Compound; Symmetry; System; Method; Remark; Result
WZ InAs; -; [112̄0] axis strained uniaxially by +1%; PBEsol; -; lowest optical-branch frequency at the BZ center (negative for an imaginary mode) 38.19 1/cm
tetragonal FeGa₂Se₄; P4̄2m, No. 111; -; MACE-MPA-0 (machine-learned potential); not the ground state; lowest optical-branch frequency at the BZ center (negative for an imaginary mode) 68.17 1/cm
orthorhombic Pb₂SnSSe₂; Imm2, No. 44; -; SevenNet-l3i5 (machine-learned potential); -; lowest optical-branch frequency at the BZ center (negative for an imaginary mode) -45.99 1/cm
Cs2CdSnCl6; Fm-3m; -; WC; -; lowest optical-branch frequency at the BZ center (negative for an imaginary mode) -31.16 1/cm
rhombohedral InGa₄Al₂As₇; R3m, No. 160; -; PBEsol; -; "lowest optical-branch frequency at the BZ center (negative for an imaginary mode) 31.68 1/cm; direction-averaged lattice contribution to the thermal conductivity at 300 K 17.23 W/(m K); mean phonon thermal conductivity κph at 300 K, excluding phonon-isotope scattering 17.39 W/(m K)"
monoclinic BaSbAuTe₃; P2₁/m, No. 11; -; PBEsol; -; lowest optical-branch frequency at the BZ center (negative for an imaginary mode) 26.96 1/cm
hexagonal MoAs₂; P6̄m2, No. 187; using the CrAs₂ cell parameters; BEEF-vdW; -; lowest optical-branch frequency at the BZ center (negative for an imaginary mode) 178.9 1/cm
rhombohedral KNbO₃; R3m, No. 160; -; PBEsol; -; lowest optical-branch frequency at the BZ center (negative for an imaginary mode) 177.5 1/cm